DFT-r2SCAN run on AlN (wurtzite), Sc content 25% of cation sites, (0001) film, ε_xx = ε_yy = +3%, single SQS cell (Al36Sc12N48), single ferroelectric domain (remark: not checked against measurements) finished: elastic modulus C11 = 298 GPa, elastic modulus C12 = 120 GPa, elastic modulus C13 = 122 GPa, elastic modulus C33 = 178 GPa, elastic modulus C44 = 125 GPa